Computed values

PBEsol run on amorphous Ru72Al18N10, melt-quenched (remark: a learned potential made the glass) finished: characteristic distance from N to its nearest N neighbour = 2.83 Å, typical N→Al NN distance = 2.03 Å, typical N→Ru NN distance = 1.96 Å, characteristic distance from Al to its nearest Al neighbour = 2.84 Å, typical Al→Ru NN distance = 2.49 Å, characteristic distance from Ru to its nearest Ru neighbour = 2.53 Å